crystal  space group  method  result
Rh2H3  P-4m2  PBEsol  electron-phonon-coupling-weighted log-average phonon energy 14.6 meV; London penetration depth λ_L in the clean limit 48 nm; superconducting coherence length in the clean limit 296 nm; Fermi-surface variation of the superconducting energy gap Δ 72 %; λ⟨ω²⟩ 1677 meV²
Hf2SbTe  P-6m2  PBEsol  electron-phonon-coupling-weighted log-average phonon energy 11.2 meV; London penetration depth λ_L in the clean limit 69 nm; superconducting coherence length in the clean limit 470 nm; λ⟨ω²⟩ 88 meV²
Heusler LiAg2In  Fm-3m  PBEsol  electron-phonon-coupling-weighted log-average phonon energy 7.3 meV; London penetration depth λ_L in the clean limit 28 nm; superconducting coherence length in the clean limit 8974 nm; λ⟨ω²⟩ 84 meV²
Ba5Ga5Bi  P-6m2  PBEsol  electron-phonon-coupling-weighted log-average phonon energy 9.3 meV; λ⟨ω²⟩ 33 meV²
BaPd  P6_3/mmc  PBEsol  electron-phonon-coupling-weighted log-average phonon energy 7.5 meV; λ⟨ω²⟩ 9 meV²
SrPtSb  P-6m2  PBEsol  electron-phonon-coupling-weighted log-average phonon energy 7.8 meV; London penetration depth λ_L in the clean limit 52 nm; superconducting coherence length in the clean limit 643 nm; Fermi-surface variation of the superconducting energy gap Δ 69 %; λ⟨ω²⟩ 54 meV²
CaC6  P6/mmm  PBEsol  electron-phonon-coupling-weighted log-average phonon energy 24.4 meV; London penetration depth λ_L in the clean limit 46 nm; superconducting coherence length in the clean limit 34 nm; Fermi-surface variation of the superconducting energy gap Δ 45 %; λ⟨ω²⟩ 4248 meV²; clean-limit depairing current density 137 MA/cm²
CoTe2  P-3m1  PBEsol  electron-phonon-coupling-weighted log-average phonon energy 11.7 meV; London penetration depth λ_L in the clean limit 50 nm; superconducting coherence length in the clean limit 874 nm; λ⟨ω²⟩ 122 meV²
Lu2ScIr3  P-3m1  PBEsol  electron-phonon-coupling-weighted log-average phonon energy 10.0 meV; λ⟨ω²⟩ 16 meV²
Mo2C  P-31m  PBEsol  electron-phonon-coupling-weighted log-average phonon energy 22.9 meV; London penetration depth λ_L in the clean limit 58 nm; superconducting coherence length in the clean limit 27 nm; Fermi-surface variation of the superconducting energy gap Δ 33 %; λ⟨ω²⟩ 968 meV²
RaPdHg  P-62m  PBEsol  electron-phonon-coupling-weighted log-average phonon energy 6.2 meV; London penetration depth λ_L in the clean limit 67 nm; superconducting coherence length in the clean limit 2870 nm; λ⟨ω²⟩ 22 meV²
RaAc3  Pm-3m  PBEsol  electron-phonon-coupling-weighted log-average phonon energy 5.8 meV; London penetration depth λ_L in the clean limit 63 nm; superconducting coherence length in the clean limit 48 nm; Fermi-surface variation of the superconducting energy gap Δ 24 %; λ⟨ω²⟩ 44 meV²
LuZrTcBe  P4mm  PBEsol  electron-phonon-coupling-weighted log-average phonon energy 18.5 meV; London penetration depth λ_L in the clean limit 49 nm; superconducting coherence length in the clean limit 332 nm; Fermi-surface variation of the superconducting energy gap Δ 40 %; λ⟨ω²⟩ 320 meV²
PdCuBe2  P4/mmm  PBEsol  electron-phonon-coupling-weighted log-average phonon energy 22.1 meV; London penetration depth λ_L in the clean limit 31 nm; superconducting coherence length in the clean limit 6260 nm; λ⟨ω²⟩ 378 meV²
NaCaCu2P2  P-3m1  r2SCAN  electron-phonon-coupling-weighted log-average phonon energy 21.1 meV; electron–phonon coupling constant times mean square phonon energy in r2SCAN 165 meV²
RaAg2  I4_1/amd  PBEsol  electron-phonon-coupling-weighted log-average phonon energy 6.7 meV; λ⟨ω²⟩ 17 meV²